Crystal; Space group; Case; Method; Density of states within about 0.4 eV of the Fermi energy [states/eV per atom]
Ti8GaC4; I4/m; Zr substitutional on Ti (site 2 of 2), x_Zr = 6.25%; PBEsol; 0.603